DFT results

Calculations on the gas-phase dissociative ionization e⁻ + SiPh(OMe)3 → SiPh(OMe)2 + OCH3⁺ (rearranged) + 2 e⁻ with PBE0-D3(BJ)//ωB97X-D3(BJ) (remark: not checked against measurements) yield a thermochemical threshold at 0 K of 12.30 eV.